Calculations on the reaction BuSH → SBu* + H* (by S-H scission, with the H going to the surface's O; BuSH = butanethiol) on Ru(0001), with a quarter layer of O in hcp hollows (2×2) (1.01 nm² cell) with r2SCAN+rVV10 (remark: not checked against measurements) yield a ΔE$_{rxn}$ (separated reactants → adsorbed products, surface annealed) of -2.24 eV.
With RPBE-D3//r2SCAN+rVV10, we obtain for H2S adsorbed on hydroxylated MgO(111), with 13.1 bridging OH per nm² (molecular adsorbate, areal density 1.09 nm⁻²) (remark: not checked against measurements) an adsorption energy (negative if bound) of -0.41 eV.
Calculations on Sc in place of Al paired with Sc in place of Al at the 180° domain wall on (11-20) in wurtzite AlN (the armchair inversion boundary, charge 0, defect at (0.333, 0.667, 0) and (-0.667, -0.333, 0) of the non-polar parent's cell, one defect per 107 Å² of wall) with r2SCAN on r2SCAN+rVV10 geometries (remark: not checked against measurements) yield a binding energy between defect and domain wall, E$_b$ > 0 for attraction of 0.023 eV and an abs(ΔE) between the two domains of 0.000 eV.
Calculations on arsenic in an interstitial position in ceria (CeO$_2$) with DD-RSH-CAM (remark: a lower state may be missing; r2SCAN misplaces the host's 4f levels; an unsure finite-size correction; this method missed its lab check) yield a charge-state transition level (+3/+5) referenced to the VBM of 2.25 eV and a charge-state transition level (+3/+5) under the CBM of 2.89 eV.
With r2SCAN-D4//ωB97X-D3(BJ), we obtain for the gas-phase ion-pair formation e⁻ + Mo(NtBu)(NMe2)2 → Mo(NtBu)(NMe2)⁺ + NMe2⁻ + e⁻ (remark: not checked against measurements; a ground state's spin is unsure) a minimum energy thermochemically required for the reaction at 0 K of 8.60 eV.
With r2SCAN, we obtain for V_O + H near the interface of a-HfO$_2$ on a-In$_2$O$_3$ (distance from interface 1 into the amorphous In$_2$O$_3$: 2.4 Å) (remark: one site in one model; shallow levels aren't counted; the passivant doesn't stay bonded at the defect; includes a wider rearrangement of the stack) a stable charge state across the a-In$_2$O$_3$ band gap of 3 e.
With scalar-relativistic r2SCAN, we obtain for the zirconium–platinum neutral-atom pair in isolation (lowest electronic state found, relative to the separated-atom limit) (remark: not checked against measurements) an interatomic potential at 0.35 Å of 10491.9 eV, an interatomic potential at 0.4 Å of 7216.1 eV, an interatomic potential at 0.45 Å of 5049.9 eV, an interatomic potential at 0.5 Å of 3575.5 eV, an interatomic potential at 0.6 Å of 1923.6 eV and an interatomic potential at 0.7 Å of 1112.9 eV.
Calculations on the gas-phase dissociative ionization e⁻ + Si(NH2)(OMe)3 → Si(OMe)3⁺ + NH2 + 2 e⁻ with B2GP-PLYP-D3(BJ)//ωB97X-D3(BJ) (remark: not checked against measurements) yield a minimum energy thermochemically required for the reaction at 0 K of 10.85 eV.
Calculations on the zinc–zinc complex (Zn$_{\mathrm{Ga}}$–Zn$_{\mathrm{Ga}}$) in monoclinic ZnGaInO$_4$ in P2/m, monoclinic (Ga and Zn ordered in rows, charge -1, spin 1/2, about Cs symmetry, nucleus: Zn with 4 O at 1.94 to 2.00 Å, 2.46 Å from the atom with the most spin) with r2SCAN on HSE06 geometries yield a ⁶⁷Zn quadrupolar coupling constant C$_Q$ of 13.5 MHz and an atomic spin population (Voronoi partitioning) of 0.034 electrons.
Calculations on an ordered monolayer of the thiol C12H10S (R-SH → RS* + H*, R = biphenyl-4-yl, H* on a surface anion) on adsorbate-free α-Al$_2$O$_3$(0001) (packing density 3.41 molecules/nm², 2 per supercell) with rev-vdW-DF2 (remark: not checked against measurements) yield a ΔE$_{rxn}$ per molecule (vs uncoated surface + gas, negative if favourable) of -1.96 eV and an areal reaction energy ΔE/A (uncoated surface and gas as reference, ΔE < 0 favorable) of -6.7 eV/nm².
With transition-state theory on rev-vdW-DF2//r2SCAN+rVV10, we obtain for the reaction Si(nPr)Cl3 → SiC3H7Cl2* + Cl* (Si(nPr)Cl3 = trichloro(propyl)silane) on pristine (100) surface of TiN (supercell area 1.16 nm², p$_{gas}$ = 10 Pa) (remark: this method missed its lab check on sticking probabilities; its electronic state is in doubt; with estimated vibrations) a log10 of the net rate per site in s⁻¹ at 150 °C, ignoring competing reactions of -1.7, a log10 of the net rate per site in s⁻¹ at 250 °C, ignoring competing reactions of 0.9, a log10 of the net rate per site in s⁻¹ at 350 °C, ignoring competing reactions of 0.8 and a log10 of the net rate per site in s⁻¹ at 450 °C, ignoring competing reactions of 0.3.
With transition-state theory on rev-vdW-DF2//r2SCAN+rVV10, we obtain for the reaction [C4H12NSi]* + Ru(tmm)(CO)3 → [C4H12NSi]Ru(tmm)(CO)2* + CO (Ru(tmm)(CO)3 = tricarbonyl(trimethylenemethane)ruthenium) at a full inhibitor layer of bis(dimethylamino)dimethylsilane (bound by SiMe2(NMe2)2 + H* → SiC4H12N* + C2H7N; 1.4 per nm²) on Cu native-oxide surrogate, Cu$_2$O(100) with 5.6 bridging OH per square nanometer (supercell area 1.43 nm², p$_{gas}$ = 10 Pa) (remark: not checked against measurements; an unconfirmed saddle; with estimated vibrations) a log10 of the rate constant from the adsorbed state in s⁻¹ at 250 °C of -7.3.
With ωB97X-D3(BJ), we obtain for the TS for the abstraction RhCl3 + SiH3 → RhCl2 + SiH3Cl in the gas phase (reaction path with spin multiplicity 2) a r(Rh–Cl) for the bond being broken of 2.31 Å, a Mayer bond index of the breaking Rh···Cl bond of 0.64, a d(Si–Cl) of the forming bond of 2.31 Å and a Mayer bond index for the forming Si-Cl bond of 0.63.
Calculations on gaseous TiC10H27N3Si in the saturated vapor over solid Ti2(C6H15NSi)2(NMe2)4 (C6H15NSi has SMILES CC[Si]([N-2])(CC)CC) (molecular crystal, SG P21/c, 2 f.u./primitive cell) with PBE0-D4//rev-vdW-DF2 (remark: the same calculation in rev-vdW-DF2 missed its lab check on differences between like compounds; melting and decomposition are ignored; this method overstates metal-organics' vapor pressures, on average over tenfold) yield a mol. frac. at temp. where VP is 1 Torr of 4.4e-19.
With ωB97M-V//ωB97X-D3(BJ), we obtain for the gas-phase reaction Mo(SiH$_3$)F$_5$⁻ → Mo(SiH$_3$)F$_4$⁻ + F (remark: not checked against measurements) an energy of dissociation at 0 K of 3.81 eV.
Calculations on Ni3Sn in Pmmn ((101) top surface, current in that plane and perpendicular to [010], single crystal with fully diffuse surfaces, with the a axis shorter than b) with r2SCAN + a Boltzmann size-effect model (remark: not checked against measurements; its bulk resistivity comes from a calculation that missed its lab check) yield a square-wire resistivity at 295 K and 5 nm linewidth of 27.1 uOhm cm, a square-wire resistivity at 295 K and 10 nm linewidth of 17.2 uOhm cm and a square-wire resistivity at 295 K and 20 nm linewidth of 12.1 uOhm cm.
Calculations on gaseous S2 (name: disulfur) with ωB97M-V//ωB97X-D3(BJ) yield a ΔE$_{relax}$ (cation, neutral geometry → cation geometry) of -0.11 eV and an E(anion//anion) − E(anion//neutral) of -0.19 eV.
With RPBE//r2SCAN+rVV10, we obtain for the removal of one surface atom as HfCl4(g) on monoclinic HfO$_2$($\bar{1}$11) bearing 2.3 terminal and 2.3 bridging OH groups per nm², after uptake of 3.1 HCl per nm² (1.31 nm² surface cell) (remark: not checked against measurements; a rebuilt layer, which a real surface needn't reach; an upper bound) a removal energy at the easiest site found, with any ligands taken from the surface of 5.13 eV.
With optB88-vdW//r2SCAN+rVV10, we obtain for the reaction Hf(MeCp)2Me(OMe) → C14H19HfO* + H* (by C-H scission; Hf(MeCp)2Me(OMe) = methoxo(methyl)bis(methylcyclopentadienyl)hafnium) at a full inhibitor layer of bis(dimethylamino)dimethylsilane (bound by SiMe2(NMe2)2 → SiC4H12N* + C2H6N*; 1.3 per nm²) on W(110) (clean surface) (1.48 nm² supercell) (remark: not checked against measurements; the inhibitors move aside, over an unknown barrier) an E$_{TS}$ − E(separated reactants) of 0.47 eV, a reaction barrier from the adsorbed state of 1.43 eV, an E$_{TS}$(inhibited) − E$_{TS}$(uninhibited), each at its best site of 2.70 eV and an adsorbed-product state energy with respect to the isolated reactants of -0.44 eV.
Calculations on MoO2Cl2 adsorbed on Si(100)-(2×1), with one Cl on each dimer atom (1.18 nm² cell, gas at 10 Pa) with transition-state theory on ωB97M-V//r2SCAN+rVV10 (remark: not checked against measurements) yield a lg θ$_{eq}$ for molecular adsorption at 250 °C, with no reactions considered of -9.8.
Calculations on the reaction Ti(CH3)2Cp2* → Ti(CH2)(CH3)Cp2* + H* on Si-terminated C54-TiSi2(111) with harmonic transition-state theory on optB88-vdW//rev-vdW-DF2 (remark: the same calculation in rev-vdW-DF2 missed its lab check on barriers) yield a log10 k$_{fwd}$ (s⁻¹) at 200 °C of 6.3, a log10 k$_{fwd}$ (s⁻¹) at 300 °C of 7.3, a log10 k$_{fwd}$ (s⁻¹) at 400 °C of 8.0, a log10 of the reverse reaction rate per site in s⁻¹ at unit coverages and 300 °C of 3.6 and a log10 γ at 300 °C, γ = reaction probability per gas-surface collision of -3.3.
Calculations on the reaction Ru(tmm)(CO)* → Ru(tmm)* + CO* on Ru/Si-terminated CsCl-type RuSi(110) (tmm: trimethylenemethane) with optB88-vdW//rev-vdW-DF2 (remark: the same calculation in rev-vdW-DF2 missed its lab check) yield a barrier height from the adsorbed reactant to the transition state of 0.47 eV.
Calculations on the transition state of the gas-phase reaction HfCpCl3 + C6H5OH → Hf(OC6H5)Cl3 + CpH (singlet path; second reactant: a molecular model of a phenolic hydroxyl; surface modeled: an oxidised carbon mask, or a resist) with ωB97X-D3(BJ) yield a r(Hf–C) for the bond being broken of 2.56 Å, a Mayer bond index of the breaking Hf···C bond of 0.78, a r(H–O) for the bond being broken of 1.31 Å, a Mayer bond index of the breaking H···O bond of 0.32, a d(Hf–O) of the forming bond of 2.08 Å and a Mayer bond index for the forming Hf-O bond of 0.62.
Calculations on hydrogen at the nitrogen position in monoclinic Al$_3$YN$_4$ in Cm, monoclinic (ordered alloy, 2a site coordinated by 2 Al and 2 Y at an average distance of 1.99 Å, chemical potentials set to those of the pure elements) with rev-vdW-DF2 with HSE06 band edges (remark: not checked against measurements) yield a defect formation enthalpy with the Fermi energy at midgap of 1.93 eV and a favoured charge state with the Fermi energy at the middle of the band gap of 2 e.